First-principles data

Formula; Space group; Case; Functional; Remark; Result
Be3SeTe3Zn; R3m; -; HSE06; -; calculated band gap E_g 2.29 eV
HgZn5S4Te2; R3; -; Stillinger-Weber (force field); -; lowest zone-center optical phonon frequency (negative if imaginary) 73.08 cm⁻¹
Hg2S2Te3Zn3; R3m; -; r2SCAN; -; mean atomic volume 27.4 A^3/atom
Au5Cr; Cmmm; in the unit cell of WAu5; r2SCAN; -; "average nearest-neighbor distance 2.794 Å; mean bond length between the Cr site and its 12 nearest neighbours 2.888 Å"
Fe4PdTa; F-43m; -; OFR2; -; formation energy per atom -0.14 eV/atom
LaSbSiSn; Pmmm; -; r2SCAN; doubtful: the cell and its end members may not have kept one structure; LaSn2Sb–LaSi2Sb mixing energy (P4/mmm endmembers as reference) 16.21 meV atom⁻¹
Br4Cu2KLi; I222; -1% [010] uniaxial strain; GLLB-SC; -; calculated band gap E_g 4.28 eV
HgZn3S2Te2; P3m1; -; HSE06; -; calculated lowest direct band-gap energy E_dir 0.241 eV